Task: estimate the r2SCAN+D3(BJ) result for monoclinic Hg<sub>3</sub>Zn<sub>3</sub>Se<sub>4</sub>Te<sub>2</sub> (space group Cm).
Answer: hole effective mass (harmonic mean over directions) 0.120 m₀

Q: What does rVV10 give for NbPtMo2Se8 (space group Pmm2)?
A: The E<sub>f</sub> is -0.43 eV/atom.

Q: What does r²SCAN give for hexagonal KInO<sub>2</sub> (space group P6<sub>3</sub>/mmc)?
A: The unit-cell parameter a is 3.305 Å, the c is 12.23 Å, the mass density is 5.337 g/cc, the average nearest-neighbor distance is 2.343 Å, the shortest K–X distance (X in the first shell) is 2.707 Å and the first-shell K bond distance (max.) is 2.707 Å.

Q: What does r²SCAN give for tetragonal LiBiOSe (space group P4/nmm) (-2.25% (001) biaxial strain, out-of-plane dimension fixed)?
A: The calculated E<sub>g</sub> (direct) is 2.045 eV.

Q: What does r²SCAN give for tetragonal Ba<sub>4</sub>H<sub>4</sub>AtCl<sub>3</sub> (space group I4mm)?
A: The mass density is 4.679 g/cc, the average nearest-neighbor distance is 2.887 Å, the unit-cell parameter a is 6.365 Å, the c is 15.23 Å, the mean At–neighbor distance (14 nearest neighbors) is 3.724 Å and the mean Cl–neighbor distance (14 nearest neighbors) is 3.615 Å.

Q: What does SevenNet-l3i5 (machine-learned potential) give for tetragonal Ca<sub>2</sub>La<sub>4</sub>Sn<sub>2</sub>ON (space group I4/mmm)?
A: The volume per atom is 25.5 Å3/atom.

Q: What does r²SCAN give for orthorhombic Sr<sub>3</sub>Ga<sub>2</sub>SnSi (space group Imm2) (shear strain of +0.75% between the [001] and [100] directions)?
A: The lowest zone-center optical phonon frequency (negative if imaginary) is 58.73 1/cm.

Task: estimate the GGA-PBEsol result for tetragonal Hf<sub>4</sub>SnPbAs<sub>6</sub> (space group I-42m).
Answer: C<sub>33</sub> 200.3 GPa, C<sub>44</sub> 24.70 GPa, Hill-averaged Poisson ratio 0.323, longitudinal sound velocity v<sub>l</sub> (polycrystalline) 4.063 km/s, v<sub>t</sub> (polycrystal) 2.078 km/s and θ<sub>D</sub> from elastic constants 255.5 K

Q: What does MS2 give for tetragonal CuAgZnSiSe<sub>4</sub> (space group I-4) (remark: doubtful: it includes the strain energy of another functional's geometry)?
A: The formation energy referenced to the I-42m phases of Cu<sub>2</sub>ZnSiSe<sub>4</sub> and Ag<sub>2</sub>ZnSiSe<sub>4</sub> is 9.736 meV/atom.

Q: What does r²SCAN give for monoclinic Mo<sub>2</sub>WRu<sub>3</sub>Ni<sub>6</sub> (space group C2/m) (-1.2% isotropic strain within the (001) plane) (remark: without LO-TO splitting)?
A: The highest-frequency Γ mode without LO–TO splitting is 269 1/cm.

Q: What does MS2 give for hexagonal ScTiSnN (space group P6<sub>3</sub>mc)?
A: The DOS within ~0.2 eV of E<sub>F</sub> is 0.477 states/eV per atom.

Task: estimate the sX-LDA result for hexagonal SnHgSe<sub>2</sub> (space group P6<sub>3</sub>mc).
Answer: effective mass of electrons 0.56 m₀

Task: estimate the r²SCAN result for Ni2In-type strontium fluoride (space group P6<sub>3</sub>/mmc).
Answer: energy relative to the fluorite phase 139.0 meV/atom

Q: What does r2SCAN+SOC give for rhombohedral niobium indium carbide (Nb<sub>2</sub>InC) (space group R3m)?
A: The DOS within ~0.2 eV of E<sub>F</sub> is 0.418 states/eV per atom and the average Fermi velocity is 4.542 10⁵ m/s.

Task: estimate the DFT-LDA result for monoclinic ordered Ga<sub>0.25</sub>Al<sub>0.75</sub>As<sub>0.25</sub>P<sub>0.5</sub>Sb<sub>0.25</sub> (space group Cm).
Answer: E<sub>f</sub> -0.38 eV/atom

Q: What does GGA-PBEsol give for Ag2CuTaTe4 (silver copper tantalum telluride) (space group No. 111)?
A: The incompressibility is 26 GPa.